Crystal; Symmetry; System; Functional; Result
Mo2In2C; P63/mmc; (0001) surface; the study of adsorption in HSE06+D4 (starting from r2SCAN's structures); "ΔE_ads of C (HSE06-D4) 3.69 eV; ΔE_ads of O (HSE06-D4) 0.13 eV; E_ads(C) − E_ads(O) (HSE06+D4) 3.56 eV"
HfNi6InGa6; R-3m; (11-20) surface; the study of adsorption in HSE06+D4 (starting from r2SCAN+rVV10's structures); ΔE_ads of C (HSE06-D4) 2.37 eV